orthorhombic cadmium mercury zinc selenide CdHg$_{2}$Zn$_{2}$Se$_{5}$ (100) surface in Imm2, slab thickness = 6.2 Å; vdW-DF2; ionization potential: 5.31 eV
SnGe3Se3Te in R3m, (11-20) surface, 10.1 Å film; PBEsol; ionization potential: 4.63 eV
tetragonal mercury zinc selenide HgZnSe$_{2}$ (110) surface in I-42d, slab thickness = 6.3 Å; N12-SX; ionization potential: 5.87 eV
monoclinic lanthanum scandium nickel sulfide LaScNiS$_{3}$ (010) surface in P2$_{1}$/m, slab thickness = 7.5 Å; HSE06; ionization potential: 4.40 eV
monoclinic ClSbSe in P2$_{1}$/m, isolated sheet, thickness 1 layer; HSE12s; ionization potential: 6.64 eV
EuHBr in P4/nmm, (100) surface, 6.1 Å film; HSE06; ionization potential: 3.53 eV
CuGa2AsSe2 in Cmc21, No. 36, (100) surface plane, slab thickness = 11.9 Å; r2SCAN; ionization potential: 4.69 eV
hexagonal CaCdHP (11-20) surface in P6$_{3}$mc, slab thickness = 10.5 Å; HISS; ionization potential: 4.91 eV
CaSn2S5 in Pmmn, sheet, 3 layers; LDA; ionization potential: 6.44 eV
trigonal S$_{5}$TeZr$_{3}$ in P31m, isolated sheet, number of layers: 3; LDA; ionization potential: 6.09 eV
rhombohedral magnesium manganese fluoride MgMn$_{2}$F$_{6}$ (0001) surface in R-3, slab thickness = 20.3 Å; PBEsol (remark: doubtful: the cell's symmetry or starting geometry may have kept it from a lower structure); ionization potential: 6.26 eV
Zr3SSe5 in P31m, sheet, 2 layers; LDA; ionization potential: 5.92 eV
rhombohedral AlIn$_{4}$N$_{3}$P$_{2}$ (11-20) surface in R3m, slab thickness = 3.7 Å; HISS+SOC (remark: doubtful: this k-mesh is coarse for a metal); ionization potential: 6.18 eV
BrHSTl$_{2}$, thin film exposing the (100) face, ~12 Å thick, indexed on the ordered crystal's axes, outermost Tl replaced by Cs; PBEsol; ionization potential: 4.19 eV
AuGaSe2 in P42/m, (101) surface, 17.6 Å film; PBEsol; ionization potential: 5.90 eV
MgCd2O3 in Cmc21, (100) surface, 5.3 Å film; r²SCAN+D3(BJ); ionization potential: 5.70 eV
CaBe2N2 in I4/mcm, (100) surface, 11.1 Å film; r²SCAN+D4; ionization potential: 5.36 eV
silver cobalt chloride AgCoCl$_{3}$, isolated sheet; r2SCAN; ionization potential: 6.52 eV
rhombohedral lutetium bismuth oxide LuBiO$_{3}$ (11-20) surface in R3c, slab thickness = 11.8 Å; r2SCAN; ionization potential: 5.90 eV
orthorhombic gold gallium telluride AuGaTe$_{2}$ in Ibam, isolated sheet, number of layers: 2; rev-vdW-DF2; ionization potential: 5.20 eV
PdLi2I6, substitutional Na impurity at the Li site in a sheet, site fraction 1/8; r2SCAN; ionization potential: 6.48 eV
orthorhombic intermetallic CaCuBi (010) surface in Pnma, slab thickness = 6.9 Å; HISS; ionization potential: 4.10 eV
rhombohedral tin zirconium oxide SnZrO$_{3}$ in R-3, isolated sheet, number of layers: 2; rVV10; ionization potential: 5.17 eV
monoclinic titanium vanadium platinum selenide TiVPtSe$_{6}$ in Cm, isolated sheet, thickness 1 layer; rVV10; ionization potential: 5.29 eV
cotunnite HfO$_{2}$ (010) surface in Pnma, slab thickness = 9.9 Å; HSE06; ionization potential: 8.49 eV
orthorhombic CdHg$_{4}$SeTe$_{4}$ (100) surface in Imm2, slab thickness = 9.1 Å; HSE06; ionization potential: 5.48 eV
perovskite HfS$_{3}$Sr (100) surface, slab thickness = 3.5 Å; r²SCAN+D3(BJ)+SOC; ionization potential: 5.35 eV
KICl2 in P63/mmc, (11-20) surface, 10.0 Å film; PBEsol; ionization potential: 5.96 eV
Pb4Se3Te in Imm2, (100) surface, 15.5 Å film; r2SCAN; ionization potential: 4.55 eV
rhombohedral BSe in R3m, isolated sheet, thickness 1 layer; r2SCAN; ionization potential: 5.89 eV
orthorhombic Cd$_{2}$STe (010) surface in Pmc2$_{1}$, slab thickness = 22.5 Å; r²SCAN+D3(BJ); ionization potential: 5.42 eV
rhombohedral BiSiTe$_{3}$ in R-3, isolated sheet, thickness 1 layer; MS1; ionization potential: 5.40 eV